| formula | case | functional | effective number of nearest neighbors of Ba | d_mean(Ba), bond length [angstrom] | effective number of nearest neighbors of Hf | d_mean(Hf), bond length [angstrom] | effective number of nearest neighbors of Zr | d_mean(Zr), bond length [angstrom] |
|---|---|---|---|---|---|---|---|---|
| antipolar orthorhombic (Pbca) Hf₀.₅Zr₀.₅O₂ doped with 3.12 cat.% Ba, charge-compensated by oxygen vacancies on 1.56% of the O sites | coherent with the (001) plane of the polar phase at -1% biaxial strain, in its own most stable orientation, one SQS supercell (Zr₁₆Hf₁₅BaO₆₃) | r2SCAN+rVV10 | 7.2 | 2.609 | 6.7 | 2.123 | 6.7 | 2.141 |